DFT results

1. YAlSi [I41md], neutral Si-on-Al antisite, 30-atom cell: GGA-PBEsol electronic density of states near the Fermi level (within about 0.4 eV) 0.313 states/eV per atom
2. CsGaO2 [C2/m]: GGA-PBEsol reciprocal of the direction-averaged inverse hole effective mass 0.743 mₑ, Voigt–Reuss–Hill shear modulus 46.30 GPa, Hill Young's modulus E_H 121.8 GPa, Poisson's ratio (Voigt–Reuss–Hill average) 0.315, longitudinal wave speed c_L in a polycrystal 5.056 km s⁻¹, transverse elastic wave velocity in the polycrystal 2.627 km s⁻¹